Formula	Case	Method	Remark	log₁₀ of the barrier-crossing rate (s⁻¹ per free site) from the gas phase at 25 °C and 1 Torr	log₁₀ of the barrier-crossing rate (s⁻¹ per free site) from the gas phase at 250 °C and 1 Torr	log₁₀ of the barrier-crossing rate (s⁻¹ per free site) from the gas phase at 600 °C and 1 Torr	log10 k (k in s⁻¹, reaction from the adsorbed state, 25 °C)	log10 k (k in s⁻¹, reaction from the adsorbed state, 250 °C)	log10 k (k in s⁻¹, reaction from the adsorbed state, 600 °C)
Ge(111) with a monolayer of H (one on each outermost Ge atom)	etch step (*Ge)2Ge(OH)2 + HF(g) → (*Ge)GeF(OH)2 + *GeH (HF breaking the Ge-Ge back bond; once the site has reacted with 1 H2O), 1.25 nm² supercell	transition-state theory on r2SCAN+rVV10	this method missed its lab check on barriers; a higher saddle may lie on the way	-15.0	-7.5	-3.4	-14.1	-2.5	3.7